Within PBEsol on HSE06 geometries, substitutional Sb in diamond (C) (charge 0, spin 1/2, about C3v symmetry, nucleus: C with 4 C at 1.53 to 1.57 Å, 2.97 Å from the atom with the most spin, mean of 3 alike) (remark: the cell is far too small for this state) is found to have a ¹³C isotropic hyperfine parameter a_iso of 35.6 MHz, a ¹³C anisotropic hyperfine parameter b (A∥ = a + 2b) of 0.76 MHz and an atomic spin population (Voronoi partitioning) of 0.012 electrons.
Within DD-PBE0 on HSE06 geometries, F on C's site next to vanadium (V, which isn't a vacancy) on Si's site in 4H-SiC (P63mc) (4H polytype, charge +2, spin 1, on the hexagonal site of C and the quasi-cubic site of Si, about C1 symmetry, nucleus: C with 3 Si at 1.85 to 1.86 Å and 1 V at 2.00 Å, 2.0 Å from the atom with the most spin) is found to have a ¹³C isotropic hyperfine parameter a_iso of -13.2 MHz, a ¹³C anisotropic hyperfine parameter b (A∥ = a + 2b) of 0.37 MHz and an atomic spin population (Voronoi partitioning) of -0.009 electrons.